Calculated properties

* pristine Co(0001), reaction AlMe2(OiPr) → AlMe(OiPr)* + Me* (AlMe2(OiPr) = isopropoxodimethylaluminium), at a gas pressure of 10 Pa, in a 0.84 nm² simulation cell: transition-state theory on rev-vdW-DF2//r2SCAN+rVV10 (remark: this method missed its lab check on sticking probabilities; no saddle was found) lg(r_f / s⁻¹) per site, reverse reaction excluded, T = 250 °C 4.3